Computed values

At the M05 level, C₃Se₈ [P1̄, #2] shows a theoretical band gap of 2.73 eV.
According to r2SCAN, Ru₃AgCu₄ [Cm, #8] (using the Co₃AgCu₄ cell parameters) has a theoretical band gap of 0.00 eV.